DFT results

compound & space group & case & method & remark & result & experiment \\
\hline
Te$_2$O$_3$F$_2$ (001) surface & P-1, no. 2 & - & r2SCAN+D4 & - & VBM depth below vacuum 7.54 eV & - \\
sphalerite-type cadmium(II) selenide & - & - & HSE06 & - & calculated band gap 1.49 eV & band gap = 1.7 eV (zincblende, 300 K) \\
CaYSi$_2$ (calcium yttrium silicide) & Amm2, no. 38 & - & r2SCAN & - & mean atomic volume 22.5 Å³ per atom & - \\
U$_2$NiC$_2$ (uranium nickel carbide) & I4/mmm, no. 139 & (110) slab & r2SCAN & - & ΔE$_{ads}$ of undissociated H$_2$ at the r²SCAN level -0.27 eV & - \\
LaZnPb & P63/mmc & (10-12) surface & r2SCAN & - & E$_{surf}$ 0.98 J/m² & - \\
Co3Al2B2 & Cmmm & (061) surface & RPBE & - & RPBE adsorption energy of O -0.771 eV & - \\
Y$_2$ZnO$_4$ (yttrium zinc oxide) & Fd-3m, no. 227 & - & r2SCAN & - & bulk modulus B$_0$ 131 GPa & - \\
ordered Ba$_{0.5}$Sr$_{0.4375}$Ca$_{0.0625}$TiO$_3$ & I4mm, no. 107 & - & r2SCANh & - & total magnetic moment per atom 0.00 μ_B/atom & - \\
Sc$_3$Cu$_4$Si$_4$ (scandium copper silicide) & Immm, no. 71 & temperature: 1200 & PET-MAD, by classical dynamics at 300 K & - & linear thermal expansion coefficient at 300 K from molecular dynamics with a universal interatomic potential 13.6 ppm/°C & - \\
Ti$_2$NbC$_2$ (titanium niobium carbide) & C2/c, no. 15 & isolated As impurity & r2SCAN & - & heat of solution of arsenic on the carbon sublattice 0.70 eV; enthalpy of solution of As substituting for C at the solubility limit 3.10 eV; ΔV per As-for-C substitution 13.2 Å^3 & - \\
CoNi$_3$Si$_8$ (cobalt nickel silicide) & Pm-3m, no. 221 & isolated Ga impurity & r2SCAN & - & solution energy of Ga -0.28 eV; enthalpy of solution of Ga at saturation -0.11 eV; change in crystal volume on incorporating a single gallium impurity 2.3 Å^3; heat of solution at saturation minus that from the element 0.17 eV & - \\
monocalcium ferrite & Pnma, no. 62 & - & r2SCAN & - & mean atomic volume 10.6 Å³ per atom & - \\
intermetallic Fe$_3$Ir$_{13}$ (111) surface & Amm2, no. 38 & - & r2SCAN & - & ΔE$_{ads}$ of undissociated H$_2$O at the r²SCAN level -0.62 eV & - \\
Sc$_2$SnO$_2$ (scandium tin oxide) & I4/mmm, no. 139 & - & r2SCAN+rVV10 & - & rigidity modulus 36 GPa; E 94 GPa & - \\
In4Sb3Se & I-42m & - & r2SCAN+rVV10 & with most of the surface rearranged & elongation of the Wulff polyhedron 1.1; flatness of the Wulff construction 1; Wulff area fraction of the main facet family 38 %; weighted surface energy of the Wulff shape 0.39 J/m²; formation energy ΔE$_f$ for a 5 nm crystallite -0.106 eV/atom; equilibrium crystal shape (ECS) sphericity Ψ 0.97 & - \\
ordered Bi$_2$In$_{0.75}$Ga$_{0.25}$NbO$_7$ & P2/m, no. 10 & - & HSE06 & - & ΔE$_f$ -1.75 eV/atom & - \\